Calculated properties

monoclinic HfSnS$_2$Se$_2$ in Pm / PBE+D3(BJ) (remark: doubtful) / G$_{VRH}$ 19.16 GPa / Young's modulus (Voigt–Reuss–Hill average) 48.23 GPa / ν (Hill average) 0.259
α-Al$_2$O$_3$ / GGA-PBE / G$_{VRH}$ 146.6 GPa / Young's modulus (Voigt–Reuss–Hill average) 363.2 GPa / elastic stiffness coefficient c$_{11}$ 450.8 GPa / elastic stiffness coefficient c$_{12}$ 149.1 GPa / elastic stiffness coefficient c$_{13}$ 107.4 GPa / elastic stiffness coefficient c$_{33}$ 453.6 GPa [experimental value: shear modulus 162 GPa (corundum), Young's modulus 370 GPa (sapphire, single crystal), C11 497 GPa (trigonal, single crystal, 298 K, adiabatic), C12 164 GPa (trigonal, single crystal, 298 K, adiabatic), C13 114 GPa (sapphire, single crystal), C33 498 GPa (trigonal (-3m), single crystal)]